TlGaSe2 in I4/mcm
functional: DFT-HSE06
calculated energy band gap: 0.93 eV
expt.: TlGaSe2 (monoclinic, C2/c): band gap 1.95 eV (indirect)

LiGeSbTe3 in P1
functional: r2SCANh
calculated energy band gap: 0.82 eV

HfVSi in Pnma
functional: DFT-r2SCAN
calculated energy band gap: 0.00 eV

Ir2VTe2 in Pbam
functional: r2SCAN+rVV10
calculated energy band gap: 0.00 eV

ZnTiF6 in R-3
functional: DFT-HSE06
calculated energy band gap: 6.57 eV

MoBe16Sn7Ge8As32 in P-4
functional: HSEsol
calculated energy band gap: 1.13 eV

NiMnF6 in R-3
functional: r2SCAN+U
calculated energy band gap: 2.71 eV

Ca3NBr3 in P2_1/m
functional: DFT-HSE06
calculated energy band gap: 3.77 eV

Al2MoO6 in P4_2/mnm
functional: PBE0
calculated energy band gap: 3.11 eV

Y2(SO4)3 in R-3c
functional: an optimally tuned hybrid with spin-orbit coupling
calculated energy band gap: 10.30 eV

LaRuGa2 in Cmcm
functional: DFT-r2SCAN
calculated energy band gap: 0.00 eV

Pb16HfTi7O32 in Cm, no spin
functional: r2SCANh
calculated energy band gap: 3.58 eV